DFT results

compound & system & theory & quadrupole coupling eQVzz/h of ⁶⁹Ga [MHz] & net spin on the atom (in its Voronoi cell) [electrons] \\
\hline
GaN & complex of a B-for-Ga substitution and a B-for-Ga substitution, charge +1, spin 1/2, about C1 symmetry, nucleus: Ga with 4 N at 1.94 to 2.00 Å, 3.26 Å from the atom with the most spin & DD-PBE0 on HSE06 geometries & 7.44 & -0.002 \\